compound & symmetry & system & method & N(E) within ~0.4 eV of E$_{F}$ [states/eV per atom] \\
\hline
Sc4Ru2PdGa & R-3m & Ag substituting for Ru, 1 in 8 & PBEsol & 0.532 \\